First-principles data

[DD-r2SCAN] wurtzite GaN [P63mc], P on N's site next to interstitial F, net spin 1 μB at charge +2 and 0 μB at charge +1, in a metastable form at charge +1 (remark: it has rearranged away from the named sites; one charge is never the lowest (negative U)): ε(+2/+1) − E_v = 1.88 eV, E_c − ε(+2/+1) = 1.81 eV
[PBEsol on r2SCAN geometries] additional indium atom in the amorphous Zr₂Al₂O₇ matrix, mean over the most stable site of each cell (remark: not checked against measurements; a learned potential made the glass): ε(+3/+1) − E_v = 2.06 eV
[DD-r2SCAN] β-Si₃N₄, (Al_Si–V_N) defect complex, N site with Si coordination number 3 and average bond distance 1.73 Å, supercell moment 0 μB for charge +2, 1 μB for charge +1 (remark: one charge is never the lowest (negative U)): ε(+2/+1) − E_v = 1.94 eV, E_c − ε(+2/+1) = 5.01 eV
[HSE06] BiSbTe₃ [P2/m, monoclinic], Fᵢ, alloy with ordered site occupancies (remark: an unsure finite-size correction; a lower state may be missing; spin-orbit coupling matters here, and is left out; this method missed its lab check): ε(+1/-1) − E_v = 0.12 eV, E_c − ε(+1/-1) = 0.52 eV